r2SCAN gives grain-boundary Ca in bcc Mo, S3 (111)[11̄0] symmetric tilt boundary (one solute per 0.69 nm² of GB, occupying the most loosely packed Mo site) (remark: this method missed its lab check) a ΔE_seg (bulk Mo substitutional reference, negative = exothermic segregation) of -1.29 eV.
r2SCAN+rVV10 predicts that CO adsorbed on GaN(0001), Cl-terminated at θ = 3/4 with respect to top Ga (molecular adsorbate, areal density 0.95 nm⁻²) (remark: distant slab atoms move, so it may depend on the cell's size; the slab has an unscreened polarization field) has a deformation energy of the surface of 0.75 eV, an energy cost of distorting the adsorbate from its free geometry to its adsorbed geometry of 0.00 eV, an adsorbate-slab interaction energy, excluding deformation energies of -1.01 eV, a nonlocal correlation contribution to the adsorption energy (dispersion) of -0.16 eV, a ΔE_ZPE on adsorption of 0.07 eV and a highest harmonic wavenumber of the adsorbate of 2219 cm-1.
RPBE//rev-vdW-DF2 predicts that Rh(CH2CHCHCH2) adsorbed on Rh(100) (remark: the same calculation in rev-vdW-DF2 missed its lab check) has a formation energy E_f with respect to solid rhodium and gaseous CH₄ and H₂ of 4.38 eV.
PBEsol on r2SCAN geometries predicts that a La atom occupying a Hf lattice site (LaHf) in HfB₂ (hafnium boride) (P6/mmm) (remark: not checked against measurements; may not be converged with the cell's size) has a dissolution energy of La with elemental bulk La and Hf as reference states of 4.62 eV.
rev-vdW-DF2 gives an ordered monolayer of the thiol C6H5F9S (R-SH → RS* + ½ H2, R = 1H,1H,2H,2H-perfluorohexyl) on clean Co(0001) (remark: this kind of calculation missed its lab check) a packing density with the lowest energy per molecule among 2.72, 3.17 and 3.81 of 3.81 molecules/nm².
ωB97M-V//r2SCAN+rVV10 gives the reaction O-Sb(NMe2)2* + H2O → O-Sb(NMe2)(OH)* + HNMe2 (co-reactant's ligand exchange; following O-H* + Sb(NMe2)3 → O-Sb(NMe2)2* + HNMe2; the grafted Sb is bonded to one O of the surface) on α-cristobalite SiO2(101) with 4.9 single silanols per nm² (1.63 nm² cell) (remark: not checked against measurements; other bonds change too) a net reaction energy including product desorption, from separated reactants to separated products of -0.25 eV, a pre-desorption reaction energy, from separated reactants to adsorbed products of -0.59 eV and an energy of desorption of the gaseous product of 0.34 eV.
HSE06 ΔSCF predicts that a Si atom (bonded to 1 H at 1.50 Å, 1 O at 1.73 Å and 3 Si at 2.35 to 2.53 Å; bonded to the added H; 0.6 Å into the Si from the interface) at a regular Si-Si bond with added H (charge -1; 0.3 Å into the amorphous SiO2 from the interface) in a stack of SiO₂-covered Si(001) (remark: atoms' shifts narrowly missed their lab check; one small model of the interface; the passivant doesn't stay bonded at the defect; the frozen core made Si's shifts 12% too large in test molecules) has a Si 2p core-level shift (CLS) referenced to the same atom in the defect-free cell of -0.89 eV.
r2SCAN with semicore states gives an O atom (bonded to 2 In and 1 Ga at 1.84 to 2.20 Å) in amorphous InGaZnO_x (In/Ga/Zn molar ratio 2/3/1) (defect-free, melt-quenched sample 4) (remark: such values missed their lab check; a learned potential made the glass) a nuclear quadrupole coupling constant C_Q of ¹⁷O of 4.16 MHz.
r2SCAN on HSE06 geometries gives a Sr atom occupying a Zr lattice site (SrZr) in monoclinic ZrO₂ (P2₁/c) (charge -1, spin 1/2, about C1 symmetry, nucleus: Zr with 7 O at 2.05 to 2.26 Å, 6.83 Å from the atom with the most spin) (remark: this charge is never the stable one; the isotropic part lacks core polarization; in a test radical the isotropic part was over 25% off the all-electron value) a ⁹¹Zr anisotropic hyperfine coupling constant b (A∥ = a + 2b) of -0.34 MHz.
PBE0-D3(BJ)/SMD//B3LYP-D4 predicts that the aqueous-phase reaction of OH⁻ with Si(OH)₃-Si(SiH₃)₃ (Si cluster model) that breaks the Si-Si bond (explicit solvation by 3 further H2O, 1 mol dm⁻³ etchant, by an associative mechanism) (remark: this method missed its lab check; the change with temperature is unreliable) has a log10 of the reaction rate per bond in 1/s from the Eyring equation at 80 °C with 1 M etchant of 3.3.
DD-RSH-CAM gives Ir on Al's site in InAl3P4 (P-43m) (an ordered alloy) a nearest-neighbour Ir–P distance, charge state +2 of 2.26 Å, an Ir dopant offset from the lattice site at q = +2 of 0.01 Å, a nearest-neighbour Ir–P distance, charge state +1 of 2.29 Å, an Ir dopant offset from the lattice site at q = +1 of 0.03 Å, a nearest-neighbour Ir–P distance, charge state 0 of 2.30 Å and an Ir dopant offset from the lattice site at q = 0 of 0.09 Å.
r2SCAN+rVV10 gives a polar Pca2_1 HfO₂(001) slab between the (110) faces of two tungsten electrodes shorted together (8 cation planes thick, bcc W strained to fit the film, abrupt single-domain model, polarization counted from cubic fluorite, with 1 O added for each outermost cation at its top interface, polarized toward the top interface, planes counted from the interface that the polarization points away from) (remark: not checked against measurements) a PDOS of cation plane 1 at the Fermi level of 0.11 per eV per cation, a PDOS of cation plane 2 at the Fermi level of 0.0062 per eV per cation, a PDOS of cation plane 3 at the Fermi level of 0.00031 per eV per cation, a PDOS of cation plane 4 at the Fermi level of 2.1e-05 per eV per cation, a PDOS of cation plane 5 at the Fermi level of 1.7e-05 per eV per cation and a PDOS of cation plane 6 at the Fermi level of 0.00020 per eV per cation.
r2SCAN-D4//ωB97X-D3(BJ) predicts that the gas-phase ligand-exchange reaction SiHF₃ + BH₃ → SiH₂F₂ + BH₂F (remark: not checked against measurements) has a 298 K reaction enthalpy of 10.9 kJ/mol.
HSE06 gives cadmium on the boron site in freestanding monolayer h-BN (remark: a charge is only barely stable; such values missed their lab check) a (+1/0) defect level above the top of the valence band of 0.11 eV and a (+1/0) charge transition level relative to the vacuum level of -6.45 eV.
r2SCAN with semicore states gives a Ga atom (bonded to 4 O at 1.81 to 1.96 Å) in amorphous indium gallium oxide with an atomic In:Ga ratio of 3:1 (defect-free, melt-quenched sample 8) (remark: such values missed their lab check; a learned potential made the glass) a C_Q(⁷¹Ga) of 30.1 MHz.
r2SCAN gives the Al-Si pair (AlIn–SiIn) in bixbyite In₂O₃ (Ia3̄) (charge +1, C1 symmetry, local vibrational mode: the 8th highest of 8 found about its light atoms, mostly of atoms other than the defect's Si and Al, in a phonon gap) (remark: the structure may be metastable in r2SCAN; the defect has a further local mode, which wasn't calculated; may lie within the host's longitudinal optical band) a fractional contribution to the kinetic energy of the mode from one oxygen atom located 1.70 Å from the defect silicon of 0.03.
BEEF-vdW on rescaled rev-vdW-DF2 geometries gives inward diffusion of O at the N-terminated ε-TaN(101̄1) surface (4.8 oxygen adatoms per square nanometer (4 per cell), all left on the surface but the most weakly bound, which moves from its best buried site no deeper than 2.15 Å to its best site 2.15 to 4.3 Å deep) (remark: not checked against measurements; metastable, as a structure with another adatom moved lies lower; the saddle leads to a state with a displaced host atom) a zero-point-exclusive overall barrier height of 2.59 eV.
LDA gives w-ZnS:Ca with Ca at 8.33% of cation sites (σ = 0, single SQS configuration, Zn₄₄Ca₄S₄₈) (remark: not checked against measurements) a cell parameter a of 3.800 Å and a c of 6.166 Å.
HSE06 on r2SCAN geometries gives an O atom (bonded to 4 Zn; 3.36 Å from the defect) at interstitial H (charge +1; as a hydroxyl; nearest metals Zn at 2.3 Å, Zn at 2.4 Å, Zn at 2.5 Å, Zn at 2.6 Å and Zn at 3.1 Å) in amorphous indium zinc oxide with an atomic In:Zn ratio of 1:5 (remark: such values missed their lab check; a learned potential made the glass; the sign means little, as η is near 1) a nuclear quadrupole coupling constant C_Q of ¹⁷O of -2.08 MHz.
transition-state theory with Eckart tunneling on PW6B95-D3(BJ)//ωB97X-D3(BJ) gives the gas-phase protolysis SiH(N(CH3)2)3 + CH3SH → SiH(N(CH3)2)2(SCH3) + HN(CH3)2 (remark: the same calculation in ωB97M-V missed its lab check on rates; part of the path wasn't followed, so the barrier may be higher) a log10 of the high-pressure-limit rate constant (cm³ molecule⁻¹ s⁻¹) at 100 °C of -25.3, a log10 of the high-pressure-limit rate constant (cm³ molecule⁻¹ s⁻¹) at 200 °C of -23.2, a log10 of the high-pressure-limit rate constant (cm³ molecule⁻¹ s⁻¹) at 300 °C of -21.8 and a log10 of the high-pressure-limit rate constant (cm³ molecule⁻¹ s⁻¹) at 400 °C of -20.8.
r2SCAN predicts that t-HfO₂:Be (P42/nmc) with 3.12% Be on the cation sublattice and 1.56% charge-compensating V_O on the O sublattice (in-plane cell vectors of the polar phase's (111) plane scaled by 0% biaxial strain, own orientation of lowest energy, one special quasi-random Hf₃₁BeO₆₃ cell) (remark: not checked against measurements; the tetragonal cell is distorted, and is tetragonal only on average) has a pseudocubic short-axis length of 5.059 Å, a bpc (apc ≤ bpc ≤ cpc) of 5.084 Å and a longest pseudocubic lattice constant of 5.184 Å.
HSE06 predicts that Sc on Hf's site next to Ta on Hf's site in HfO2 (Pca21) (charge -1, spin 1/2, about C1 symmetry, nucleus: Hf with 7 O at 2.04 to 2.25 Å, 3.51 Å from the atom with the most spin) (remark: hardly checked against measurements for such a metal; the electron may be partly the host's own; the isotropic part lacks core polarization) has an isotropic hyperfine coupling constant of ¹⁷⁷Hf of 9.26 MHz and a ¹⁷⁷Hf anisotropic hyperfine parameter b (A∥ = a + 2b) of -0.29 MHz.
DD-RSH-CAM gives Bi on W's site in WO3 (P21/c) (remark: this method missed its lab check on levels) a ZPL of the conduction-band-to-defect transition (initial charge state 0) of 2.17 eV, a structural relaxation energy after a defect of charge 0 captures an electron of 1.56 eV, an average phonon energy ⟨ħω⟩ for electron trapping at a defect of charge 0 of 57 meV, a HR factor S, lower limit (e⁻ capture, charge state 0) of 27.7 and a classical barrier height Eb for radiationless electron capture at defect charge 0 of 0.06 eV.
r2SCAN+rVV10 predicts that a short-circuited W(110)/wurtzite Al₀.₆₇Sc₀.₃₃N(0001)/W(110) capacitor (10-cation-plane alloy film, zigzag-chain minority-cation order, W (bcc) strained to match, abrupt contacts, single-domain state) (remark: this method missed its lab check; includes any change in the interface's bonding) has a change in electron Schottky barrier height on polarization reversal (P away from minus toward the electrode) of -0.52 eV and a λ_eff of -0.021 Å.
PBE0-D3(BJ)/SMD//B3LYP-D4 predicts that the aqueous cleavage of the Si-O bond of Si(OH)3-OGe(OH)3 (a cluster model of SiGe's oxide) by F⁻ with NH4⁺ (3 further explicit waters, etchant at 1 mol/L, its parts already together, associative path) (remark: this method missed its lab check) has an overall free-energy barrier ΔG‡ (25 °C, largest climb from the reactants or any earlier minimum) of 46.7 kJ/mol and a decadic logarithm of the Eyring–Polanyi rate per bond in s⁻¹ at 25 °C with the pre-formed etchant complex at 1 mol dm⁻³ of 4.6.
PBEsol on HSE06 geometries gives Co on Ti's site in anatase TiO2 (I41/amd) (charge -2, spin 3/2, about C2 symmetry, nucleus: Co with 6 O at 2.02 to 2.13 Å, part of the defect and with the most spin) (remark: transition-metal guests' couplings missed their lab check; another electronic state than HSE06's; the orbital term is left out, and may be large) a ⁵⁹Co isotropic hyperfine parameter a of -139 MHz and an axial part (A∥ − A_iso)/2 of the ⁵⁹Co hyperfine coupling of -35.3 MHz.
DD-PBE0 on HSE06 geometries gives the N-Zr pair (NO–ZrAl) in corundum (Al₂O₃) (charge -1, spin 1/2, about C1 symmetry, nucleus: Al with 6 O at 1.84 to 2.00 Å, 3.47 Å from the atom with the most spin) an aluminum-27 nuclear quadrupole coupling eQV_zz/h of -6.90 MHz and an atomic spin population (Voronoi partitioning) of 0.005 electrons.
r2SCAN gives an O atom (bonded to 3 Ga; 3.95 Å from the defect) at interstitial H (charge +1; as a hydroxyl; nearest metals Ga at 2.4 Å, In at 2.6 Å, In at 2.7 Å, In at 3.0 Å and Ga at 3.1 Å) in amorphous indium gallium oxide with an atomic In:Ga ratio of 1:2 (remark: such values missed their lab check; a learned potential made the glass) a nuclear quadrupole coupling constant C_Q of ¹⁷O of 5.02 MHz and an asymmetry parameter η of the electric field gradient tensor of 0.14.
TASK on r2SCAN geometries gives BAs (F-43m) with S on 3.12% of the As sites (1.1×10²¹ cm⁻³) (periodic array of neutral dopants, at the undoped r2SCAN lattice, no spin-orbit coupling) (remark: the same calculation in HSE06 missed its lab check) an EF relative to the VB edge of 1.838 eV, an optical (conductivity) effective mass of electrons of 0.372 mₑ and an unscreened plasma energy ħω_p of 2.06 eV.
optB88-vdW on rev-vdW-DF2 geometries predicts that an ordered monolayer of the sulfonic acid C18H38O3S (R-SO3H → RSO3* + ½ H2, R = octadecyl) on clean RuAl(110) surface (areal density 3.99 nm⁻², 1-molecule supercell) (remark: not checked against measurements; r2SCAN+rVV10's magnetism here may be an artefact; noisy by about 0.05 eV) has a work function Φ of the uncoated substrate of 4.92 eV.
binary-encounter-Bethe (BEB) theory on G0W0 levels//ωB97X-D3(BJ) predicts that gaseous Fe(CO)3(OH2) (name: aquatricarbonyliron) (remark: not checked against measurements) has a σ_ion (total, electron impact, 8 eV) of 0.179 Å², a σ_ion (total, electron impact, 10 eV) of 0.803 Å², a σ_ion (total, electron impact, 12 eV) of 1.42 Å², a σ_ion (total, electron impact, 15 eV) of 2.29 Å², a σ_ion (total, electron impact, 20 eV) of 5.20 Å² and a σ_ion (total, electron impact, 30 eV) of 10.0 Å².
optB88-vdW//rev-vdW-DF2 gives IrCl3 adsorbed on Ir(111) precovered with 7.8 CH3 per nm² (1.03 nm² cell) (remark: the same calculation in rev-vdW-DF2 missed its lab check on clean surfaces) an adsorption energy (negative values indicate binding) of -1.94 eV.